Computed values

alpha-PbO (space group P4/nmm), sheet, 1 layer | DFT (LDA) | conduction band minimum below the vacuum level 2.33 eV
ordered In₀.₅Ga₀.₅AlSe₃ (space group R3), Inᵢ[0], 30 atoms per supercell, pure elements as reference | MACE-MPA-0 (machine-learned potential) | defect formation enthalpy ΔHf 0.17 eV
platinum dialuminide (PtAl₂) (space group I4/mmm), Pd(Pt), (001)-oriented, in-plane biaxial strain of +1%, 1 of 8 sites doped | DFT-PBE (remark: doubtful: it includes the strain energy of another functional's geometry) | energy of substitution 0.94 eV
manganese selenide (MnSe) (space group R3̄m) | WC | highest spin moment of any atom 4.179 μ_B
ordered BaZr₀.₅Ti₀.₅O₃ (space group P4mm), V(O)[0] (next to 1 Ti), 30-site supercell | DFT-PBEsol | mean radial shift ⟨Δr⟩ of the defect's first neighbours (negative if inward) 0.404 Å | greatest distance moved by any host atom 0.404 Å
CoNi₄Si₁₀ (space group Immm), Co(Ni)[0] (site 2 of 2), 30 atoms per supercell, pure elements as reference | DFT-PBEsol | defect formation enthalpy ΔHf -0.74 eV
BaOS₂Ti (space group P4/mmm) | DFT-HSE06 | theoretical energy gap 1.04 eV
Ga2SeS (space group P3m1), sheet, 3 layers | PBE+D3(BJ) (remark: doubtful) | conduction band minimum below the vacuum level 3.75 eV
ordered Hf₀.₅Ti₀.₅N (space group C2/m), (010) slab, 7.7 Å thick | DFT (LDA) | density of states within about 0.2 eV of the Fermi energy 0.553 states/eV per atom
CIn₂O (space group P6̄m2), (112̄0) slab, 5.8 Å thick | DFT (LDA) | workfunction 5.00 eV
CdI2-type magnesium bromide, ultrathin sheet, 4-layer-thick film | PBE+D3(BJ) | theoretical lowest direct band-gap energy E_dir 4.588 eV [experimental value: bulk MgBr2 (P-3m1): band gap 8.2 eV]
brookite titanium dioxide (space group Pbca), (010) slab, 9.2 Å thick | DFT-HSE06 | conduction band minimum below the vacuum level 4.80 eV [experimental value: TiO2 (phase not stated): electron affinity 4 eV]
TaNbC2 (space group R-3m), W substituting for Nb, 1 in 7 | optB88-vdW | density of states within about 0.4 eV of the Fermi energy 0.349 states/eV per atom
fergusonite yttrium niobate (space group C2/c), V(Y)[0], 24 atoms per supercell, pure elements as reference | r2SCAN+rVV10 | defect formation enthalpy ΔHf 16.05 eV
Mo₂W (space group Fmmm), (010) slab, 4.5 Å thick | DFT-PBE | workfunction 4.46 eV
Hg₂K (space group Imma), (110) slab, 10.8 Å thick | DFT-r2SCAN | workfunction 2.67 eV